Simulation summary

tetragonal LaAu4Ga3 (P4/mmm, No. 123) by r²SCAN => volume 20.1 Å³/atom
monoclinic Na2Co(AsO4)(CO3) (P2_1/m, No. 11) by r²SCAN+U => volume 12.4 Å³/atom